DFT results

potassium scandium tungsten oxide (KScW2O8) [C2/m, #12] / HSE06 / net magnetic moment μ 0.0 μB per atom
ZnSnSbP [I212121, #24] / r2SCAN / net magnetic moment μ 0.0 μB per atom
titanium telluride (Ti5Te4) [I4/m, #87] / r2SCAN / net magnetic moment μ 0.0 μB per atom
SrCa2(PO4)2 [R-3m, #166] / HSE06 / net magnetic moment μ 0.0 μB per atom
zinc zirconium nitride (ZnZr4N3) [P63/mmc, #194] / r2SCAN / net magnetic moment μ 0.0 μB per atom
sodium silver gallium oxide (NaAgGa2O4) [I-4, #82] / r²SCANh / net magnetic moment μ 0.0 μB per atom
CuGeON [Pmc21, #26] / r²SCAN+rVV10 / net magnetic moment μ 0.0 μB per atom
indium tin selenide (In2SnSe) [I-42d, #122] / r²SCAN+rVV10 / net magnetic moment μ 0.0 μB per atom